When Ag2LaSrAs2 (space group P-3m1) is calculated with r2SCAN (remark: without LO-TO splitting), the highest phonon wavenumber at q = 0 (without LO–TO splitting) is 189 cm-1. We ran PET-OMAD-S+D3(BJ) (machine-learned potential) on Zn4BeSeTe4 (space group R3m) and found that its formation energy per atom is -0.3 eV atom⁻¹. When Al7P2As3Sb2 (space group R3m) is calculated with PBEsol, the lowest q = 0 optical phonon frequency ν_opt (minus sign if imaginary) is 35.41 cm-1. We ran r2SCAN on Sr2AgAuAsPO8 (space group Amm2) and found that its ⟨ε_∞⟩ is 3.536 and its orientationally averaged refractive index in the long-wavelength limit is 1.880. We ran HISS on Al2Au3Sc (space group P4/mmm) and found that its mean density of states in a window of roughly ±0.2 eV centred on E_F is 0.255 states/eV per atom. When TiNaCsO3 (space group Cmcm) is calculated with HSE06, the average volume per atom is 16 Å³/atom. We ran HSE06 on HgZn2CdSeTe3 (space group Cm) (remark: doubtful: it includes the strain energy of another functional's geometry) and found that its mixing enthalpy with respect to R3m CdHg3SeTe3 and R3m CdZn3SeTe3 is 3.153 meV/atom. When CuAuRb2Te2 (space group P-6m2) is calculated with MACE-MPA-0 (machine-learned potential), the Voigt–Reuss–Hill shear modulus is 15.64 GPa, the Young's modulus (Voigt–Reuss–Hill average) is 39.34 GPa, the C11 is 76.28 GPa, the C12 is 34.81 GPa, the C13 is 7.55 GPa and the C33 is 29.90 GPa. When AlGa (space group R-3m) is calculated with PBEsol (remark: doubtful), the ρ_0 × λ (∥ c) is 4.860 10⁻¹⁶ Ω m². We ran HSE06 on SnIrCa (space group P4/nmm) and found that its average volume per atom is 23 Å³/atom. We ran HISS on Mo3Ti3Ge2Si (space group P-62m) and found that its mean density of states in a window of roughly ±0.4 eV centred on E_F is 0.461 states/eV per atom. When SnVS2Se2 (space group P-3m1) (-2% (0001) biaxial strain) is calculated with rVV10, the calculated E_g is 0.0 eV.